Computed values

rhombohedral intermetallic Mg2Au4ZnIn in R-3m by r2SCAN meta-GGA -> Drude plasma energy ħΩ_p 8.11 eV, Fermi velocity vF (rms) 13.3 ×10⁵ m/s, product of resistivity and mean free path 10.1 ×10⁻¹⁶ Ω m², lowest plasma frequency ωp 7.94 eV, largest principal value of ωp 8.19 eV, figure of merit ρλ along the optimal transport axis 9.86 ×10⁻¹⁶ Ω m²
Y7Au2Se2 in Imm2 by r2SCAN meta-GGA -> volume magnetization μ0M 0.11 T, spin polarisation P(EF) 33 %
cubic InVF3 (indium vanadium fluoride) in Pm-3m by r2SCAN+U -> average electron effective mass 0.43 m_0
monoclinic C6H16I2N2Pd in C2/c by r2SCAN+rVV10 shifted to the HSE06 gap -> principal refractive index at 589 nm (axis inclined 31° to c) 1.78, refractive index n at 48° from [100] (λ = 589 nm) 2.04, refractive index nb at 589 nm 2.14
rock-salt rubidium hydride in Fm-3m by r2SCAN+rVV10 -> electron DOS effective mass 1.3 m_0, effective density of states for electrons at T = 300 K 3.6e+19 cm⁻³, spacing of the two lowest CBs 3.29 eV, effective mass of holes 1.0 m_0, density of states effective mass of holes 3.1 m_0, effective density of states at the valence band edge at 300 K 1.4e+20 cm⁻³
hexagonal Mg3AgAl3Ge2 (magnesium silver aluminum germanide) in P-62m by r2SCAN meta-GGA -> worst-axis ρ0λ 20.9 ×10⁻¹⁶ Ω m²
RbK2NaH4 in Cmcm by r2SCAN meta-GGA -> computed VBM–CBM gap 3.73 eV
NaGaNpO5 in C2/c by r2SCAN+U -> E_f -2.51 eV atom⁻¹
tetragonal intermetallic Y2TiPt4Al3 in P-4m2 by r2SCAN meta-GGA -> ⟨q_Bader⟩(Y) 1.79 e, ⟨q_Bader⟩(Ti) 1.40 e, ⟨q_Bader⟩(Pt) -2.62 e, ⟨q_Bader⟩(Al) 1.83 e
orthorhombic intermetallic Cu3Zn2 in Fdd2 by r2SCAN meta-GGA -> bandwidth of hyperbolic dispersion 0.00 eV, ⟨ε2^inter⟩ (800–2500 nm) 30
SrLa2Au2 in P4/mbm by r2SCAN meta-GGA -> cell volume per atom 30.1 Å3/atom
La2NI3 in C2/m by r2SCAN+rVV10 -> E_f -1.80 eV atom⁻¹
tetragonal Sr4CaAu2O8 (strontium calcium gold oxide) in I4/mmm by r2SCAN meta-GGA -> unsigned quadrupole coupling constant (QCC) of Ca 0.641 MHz, Ca NQR frequency ν_NQR (highest line) 0.137 MHz, principal EFG component Vzz at the O site 14.5 ×10²¹ V/m², ηQ(O) 0.13, unsigned quadrupole coupling constant (QCC) of O 8.98 MHz, O NQR frequency ν_NQR (highest line) 2.68 MHz
rhombohedral intermetallic Ti3Nb3Au2 in R32 by r2SCAN meta-GGA -> C11 285 GPa, C12 113 GPa, C13 128 GPa, C33 263 GPa, C44 97.3 GPa, C14 20.4 GPa
monoclinic Sr2CdWO6 (strontium cadmium tungsten oxide) in P21/c by r2SCAN meta-GGA -> ⟨q_Bader⟩(Sr) 1.64 e, ⟨q_Bader⟩(Cd) 1.34 e, ⟨q_Bader⟩(W) 3.13 e, ⟨q_Bader⟩(O) -1.29 e
hexagonal intermetallic MgZnAl in P-62m by r2SCAN meta-GGA -> bandwidth of hyperbolic dispersion 0.00 eV, ⟨ε2^inter⟩ (800–2500 nm) 55